Calculated properties

Crystal	Space group	System	Theory	Surface energy [J/m²]
BaO₃Pd	P6₃mc	(112̄0) slab, 11.3-Å-thick slab	DFT-PBEsol	0.71